DFT results

Crystal	Space group	System	Functional	Magnetic moment [μB per atom]	expt.
Co4Ir	C2/m	(001) slab, d_slab = 5.4 Å	PBE	1.5	-
NiPt2	P-3m1	(0001) slab, d_slab = 19.4 Å	PBE	0.5	-
MnFe2CoNi2	P2/m	-	PBE	2.0	-
NiCoFe2	Pmmm	(110) slab, d_slab = 8.1 Å	PBEsol	1.9	-
GdCl3	P63/m	(0001) surface, 6.1 Å film	PBE	1.8	-
B31 manganese monophosphide	-	-	LDA	0.7	saturation moment per atom = 0.65 μB (saturation moment per Mn atom)
W3ReS6Se2	P3m1	-	PBE	0.0	-
dicobalt silicide	Pnma	-	PBEsol	0.1	-
CoNiCu2	Pmmm	(110) surface, 4.1 Å film	r²SCAN	0.6	-
CdCoAs	P4/nmm	(100) slab, d_slab = 8.0 Å	PBE	0.0	-
L12 FeNi3	-	(111) slab, d_slab = 6.1 Å	vdW-DF-C09	1.3	-
TiVO4	P21	-	PBE	0.2	-